First-principles data

According to r2SCAN-D4//ωB97X-D3(BJ), the gas-phase dissociative ionization e⁻ + LaCl3(NHMe2) → LaCl3⁺ + HNMe2 + 2 e⁻ (remark: not checked against measurements) has a 0 K thermochemical threshold energy of 11.26 eV.
At the r2SCAN+rVV10 level, a C atom (bonded to 3 H and C; one of 2 alike) of intact adsorbed AlMe2(OiPr) on α-quartz SiO2(0001) with 9.7 geminal silanols per nm² (coverage 0.70 per nm²) shows a d(C–H) of 1.09 angstrom, a r(C-C) of 1.52 angstrom and a vertical offset Δz from the highest non-H atom of the pre-adsorption surface of 2.8 angstrom.
At the DFT-r2SCAN level, a Ga atom (bonded to 4 O; 1.87 Å from the defect) at an O vacancy (charge +2; the missing O was bonded to 2 Ga and 1 Zn; nearest metals Ga at 1.9 Å, Ga at 2.0 Å, Zn at 2.7 Å, Zn at 2.8 Å and Zn at 3.2 Å) in amorphous InGaZnO4 (cooled at 3 K/ps) (remark: not checked against measurements; a learned potential made the glass; without the cell's charged background, about 0.2 eV higher per unit of positive charge; with the core hole its sign may differ) shows a Ga 1s binding energy shift in the initial-state approximation, relative to the Ga mean in the pristine film of 0.35 eV and an initial-state gallium 1s core-electron binding energy minus that of the same atom without the defect of 0.42 eV.
At the rev-vdW-DF2 level, BCl$_3$ on the bare ruthenium (0001) surface (molecularly adsorbed at 0.99 per nm²) (remark: the same calculation in r2SCAN+rVV10 missed its lab check; at best metastable, as a reacted form is lower in r2SCAN+rVV10) shows a ΔE$_{ads}$ (negative means binding) of -1.66 eV.
According to optB88-vdW//rev-vdW-DF2, the elementary step acac* + N$_2$H$_4$* -> Hacac* + NH$_2$NH* on the Mo(321) surface (Hacac: acetylacetone (enol), acac: acetylacetonate) (remark: not checked against measurements) has an energy change of the surface reaction, each species adsorbed on its own of 0.09 eV.
At the PBEsol on r2SCAN geometries level, the recoil ejection of F from the surface of Si(111), with one H on each top Si atom, then modified (H replaced by F: 2.6 per nm²) (kick along the outward normal to the F atom, which has 1 F-Si bond to the surface and is outermost, 1.15 nm² cell at 0 K) (remark: the same calculation in r2SCAN missed its lab check on differences between elements' cohesive energies) shows an energy to remove a neutral F atom to infinity without relaxation of 6.17 eV.
At the r2SCAN-D4//PBE0-D3(BJ) level, the gas-phase reaction InMe3(thf) → InMe3 + THF (thf: tetrahydrofuran) (remark: this method missed its lab check) shows a bond dissociation enthalpy, ΔH_298 of 55.7 kJ mol⁻¹.
According to rev-vdW-DF2//r2SCAN+rVV10, the reaction Hf(NEtMe)4 → C12H31HfN4* + H* (by C-H scission; Hf(NEtMe)4 = tetrakis(ethylmethylamido)hafnium) on bare W(110) (1.13 nm² cell) (remark: not checked against measurements) has an energy of the adsorbed products relative to the separated reactants of -4.00 eV.
According to CCSD(T)//ωB97X-D3(BJ), the gas-phase ion-pair formation e⁻ + NMe2 → NMe⁺ (rearranged) + CH3⁻ + e⁻ (parent molecule: dimethylaminyl radical) (remark: not checked against measurements) has a 0 K thermochemical threshold energy of 10.58 eV.
According to binary-encounter-Bethe (BEB) theory on Hartree-Fock orbitals with an ωB97M-V threshold, gaseous Ti(OEt)3 (name: triethoxotitanium) (remark: not checked against measurements; Hartree-Fock's electronic state may differ from DFT's) has a total cross section for ionization by electron impact at 8 eV of 0.0807 Å², a total cross section for ionization by electron impact at 10 eV of 0.232 Å², a total cross section for ionization by electron impact at 12 eV of 0.506 Å², a total cross section for ionization by electron impact at 15 eV of 2.23 Å², a total cross section for ionization by electron impact at 20 eV of 6.96 Å² and a total cross section for ionization by electron impact at 30 eV of 14.6 Å².
At the DFT-PBEsol level, a pseudomorphic Rh monolayer on Cu(111) (remark: the added element's arrangement is assumed) shows a d-band centre of top-layer Rh with respect to E$_F$ of -1.93 eV.
At the r2SCAN + Boltzmann transport with a constant relaxation time level, BaRu$_2$P$_2$ (space group I4/mmm, No. 139) (relaxed using the r2SCAN functional) (remark: this method missed its lab check on Hall coefficients for a constant mean free path) shows an ordinary low-field Hall coefficient R$_H$ for B ∥ a at 295 K (negative for electrons) of 4.42 ×10⁻¹⁰ m³/C, an ordinary weak-field Hall coefficient at 295 K with the field along the c axis (negative for electron-like carriers) of -6.32 ×10⁻¹⁰ m³/C and a directionally averaged low-field Hall coefficient R$_0$ at T = 295 K of 0.838 ×10⁻¹⁰ m³/C.
At the r2SCAN+rVV10//rev-vdW-DF2 level, ring-closed CH(SiH$_2$)CHCHCHCH adsorbed on the silicon-terminated (111) face of NiSi$_2$ (remark: the same calculation in rev-vdW-DF2 missed its lab check) shows an energy of formation from SiH$_4$(g), CH$_4$(g) and H$_2$(g) of 5.00 eV.
According to RPBE, O in an interstice of the coincidence-type interphase boundary between (110)-oriented tetragonal MoSi$_2$ and (0001)-oriented, N-terminated WC-type TaN (one impurity atom per 0.71 nm², near-coincidence match of 4:9 surface cells, in-plane rotation 0.1°, misfit accommodated by straining TaN 2.8% and 2.5%) (remark: not checked against measurements; an idealized interface, with no sites tried inside the TaN) has a minimum segregation energy over all sites, referenced to an interstitial site in bulk MoSi$_2$ (negative = attractive) of -4.00 eV.
According to HSE06-D3//r2SCAN+rVV10, HF on AlN(0001) where each top Al atom carries either OH (three in four) or H$_2$O (one in four) (molecularly adsorbed at 1.00 per nm²) (remark: not checked against measurements; the slab has an unscreened polarization field; the surface is metastable, as it has a lower form; at best metastable, as a reacted form is lower in r2SCAN+rVV10) has a ΔE$_{ads}$ (negative means binding) of -0.89 eV.
At the DFT-HSE06 level, iron on the aluminum site ($\mathrm{Fe_{Al}}$) in alpha-Al$_2$O$_3$ (space group R-3c, No. 167) (spin state with total moment 4 μB for defect charge -1 and 3 μB for defect charge -2) (remark: such barriers missed their lab check, and real ones can be far lower) shows a ΔE$_b$ for electron capture, q = -1 (classical, from potential energy curves along the configuration coordinate) of 0.07 eV and a Marcus barrier height for electron trapping at the defect with charge -1 of 0.07 eV.
At the r2SCAN on HSE06 geometries level, nitrogen on the oxygen site adjacent to nitrogen on the oxygen site ($\mathrm{N_{O}}$–$\mathrm{N_{O}}$) in β-Ga$_2$O$_3$ (space group C2/m, No. 12) (charge -1, spin 1/2, on the O site with 3 Ga at a mean 1.87 Å and the O site with 3 Ga at a mean 1.87 Å, about C2h symmetry, nucleus: Ga with 1 N at 1.85 Å and 3 O at 1.85 to 1.88 Å, 1.85 Å from the atom with the most spin, mean of 4 alike) (remark: this charge is never the stable one; the isotropic part lacks core polarization; in a test radical the isotropic part was over 25% off the all-electron value) shows a gallium-69 contact hyperfine constant of -90.0 MHz and an axial hyperfine coupling constant b of ⁶⁹Ga (with A∥ = a + 2b) of 2.60 MHz.
According to B2GP-PLYP-D3(BJ)//ωB97X-D3(BJ), gaseous SnH2Ph (name: dihydrido(phenyl)tin) (remark: not checked against measurements) has an ionisation energy (vertical) of 7.42 eV, an IE_ad of 6.67 eV, an electron affinity at the fixed neutral geometry of 1.38 eV, an adiabatic electron affinity E$_{ea}$ of 1.98 eV and a VDE (anion) of 2.48 eV.
According to ωB97M-V//ωB97X-D3(BJ), the gas-phase dissociative electron attachment e⁻ + CrOCl2 → CrCl2 + O⁻ (remark: not checked against measurements; unsure, as CCSD(T) disagrees) has a 0 K thermochemical threshold energy of 2.91 eV.
At the DFT-r2SCAN level, the recoil ejection of O from the surface of bare amorphous HfO2 (outermost surface O, 2-fold coordinated to Hf, kicked straight out along the normal, lateral cell area 1.19 nm², 0 K) (remark: a learned potential made the glass) shows a mean length of its O-Hf bonds to the surface (before the kick) of 1.98 Å, a Bader charge on the kicked O atom before the kick of -1.25 e and an average net atomic charge (Bader) per Hf atom bonded to it before the recoil is applied of 2.56 e.
At the RPBE ΔSCF on r2SCAN+rVV10 geometries level, a Te atom (bonded to 2 C) of gaseous diisopropyltellurium (Te(iPr)2) (molecule in vacuo) (remark: its lab check passed, but lacked some of these elements; its calibration, in a metal, may not carry over) shows a binding energy E$_b$ of the tellurium 3d5/2 level with respect to the vacuum level on a scale anchored to one measured peak of 578.81 eV.
According to PBE0-D3(BJ) on r2SCAN+rVV10 geometries, the reaction Si-CH3 + HBr → Si-Br + CH4 of one molecule with one Si-CH3 bond in methylated silica glass (SiCOH) with three Si atoms for every two methyl groups (simulation cell Si$_{27}$C$_{18}$O$_{45}$H$_{54}$) (at the bond with the lowest TS energy found) (remark: barely checked against measurements; the glass is a bond-switching model; probably about 0.2 eV too low, to judge by coupled cluster on molecules) has an activation energy relative to the molecule's lowest-energy state next to the bond of 1.59 eV.
At the ωB97M-V/SMD//B3LYP-D4 level, the wet-etch step in which aqueous F⁻ breaks the Si-Sn bond of the SiGeSn cluster model SiF$_3$-SnH$_3$ (3 additional explicit water molecules, 1 M etchant, associative mechanism) (remark: this method missed its lab check; no saddle was found, so a constrained structure stands in for it) shows an electronic energy of the first transition state (Si-F bond formation) relative to the separated reactants of -28.9 kJ mol⁻¹.
At the LAK on r2SCAN geometries level, an H atom (of a hydroxyl; nearest O at 0.979 and 2.14 Å; its O has Ga at 2.04 Å (which has 5 O), In at 2.28 Å (5 O), In at 2.34 Å (6 O)) at interstitial H (charge +1; as a hydroxyl; nearest metals Ga at 2.5 Å, Zn at 2.6 Å, In at 2.7 Å, In at 2.9 Å and In at 3.1 Å) in amorphous In-Ga-Zn oxide (In:Ga:Zn = 3:1:1) (remark: such values missed their lab check, which had only other elements; a learned potential made the glass) shows a ²H NMR quadrupolar coupling parameter C_Q of 0.255 MHz and an EFG asymmetry parameter η of 0.06.